La3Al4GaSnO14 (No. 5)
functional: r²SCAN
calculated E_g: 4.68 eV

IrCo2Al4 (R-3m)
functional: TM
remark: doubtful: it includes the strain energy of another functional's geometry
formation energy from the elements: -0.54 eV/atom

ordered PbS0.5Se0.5 (No. 69)
functional: BEEF-vdW
remark: doubtful
m_e*: 0.15 m₀

rutile MoO2 (No. 136)
functional: r²SCAN
average DOS within approximately ±0.2 eV of the Fermi level: 0.200 states/eV per atom
spin polarization P close to the Fermi level: 100 %

NbMoNi2Al4 (P-4m2)
functional: vdW-DF2
average DOS within approximately ±0.4 eV of the Fermi level: 0.846 states/eV per atom

InGa5S6 (No. 156), substitutional Pb impurity at the In site, site fraction 1/4
functional: rVV10
remark: doubtful: the moment doesn't fit the electron count, so bands are partly filled on this k-mesh
total magnetic moment per cell: 0.556 μ_B
largest on-site spin moment: 0.098 μ_B

Ir2Ni (No. 71), (110) facet, slab thickness = 13.0 Å
functional: HISS
remark: doubtful: it includes the strain energy of another functional's geometry
surface energy per unit area: 2.52 J/m²

Ti4O5 (I4/m), Ag substituting for Ti, 1 in 16
functional: AM05
remark: doubtful: it includes the strain energy of another functional's geometry
substitutional energy: 4.88 eV

TiW4 (No. 87)
functional: HSE
calculated E_g: 0.00 eV

Zr5Pb3 (No. 193), substitutional Hf impurity at the Zr site (8-fold site), 10% Hf doping
functional: HSE
average DOS within approximately ±0.4 eV of the Fermi level: 0.444 states/eV per atom

Ag2SnTe3 (Fdd2), Pb substituting for Ag (site 1 of 3), 1 in 8
functional: HSE
calculated E_gap (HOMO-LUMO): 0.000 eV

ScSe (No. 187), (11-20) facet, slab thickness = 16.3 Å
functional: GGA-PBEsol
surface energy per unit area: 1.01 J/m²

Fe5AlSi4 (No. 123), (110) facet, slab thickness = 7.8 Å
functional: GGA-PBEsol
surface energy per unit area: 2.34 J/m²

Pd3NiSb8 (No. 148), neutral Sb interstitial, supercell size: 24 atoms, reference: pure elements
functional: HSE
remark: doubtful: it includes the strain energy of another functional's geometry
E_form: 2.18 eV

ordered CaAu5Al0.5Ga0.5 (No. 115)
functional: SCAN+rVV10
remark: doubtful: it includes the strain energy of another functional's geometry
CaAu5Ga–CaAu5Al mixing energy (I-4m2 endmembers as reference): -1.079 meV/atom

Ti3TaGa2C2 (No. 156)
functional: GGA-PBEsol
V/N: 13.5 Å^3/atom